DFT results

With r2SCAN+rVV10, we obtain for C10H9Cl2N3O5 (P-1) a distance to the next valence band of 0.12 eV.

Calculations on Nb5Rh6Au (Immm) with DFT-r2SCAN yield an electrons per atom (filled shells, Nb 4d) of 4.1, a band centre from the Fermi level (filled shells, Nb 4d) of -2.55 eV, an electrons per atom (filled shells, Rh 4d) of 8.2, a band centre from the Fermi level (filled shells, Rh 4d) of -2.87 eV, an electrons per atom (filled shells, Au 5d) of 9.5 and a band centre from the Fermi level (filled shells, Au 5d) of -5.25 eV.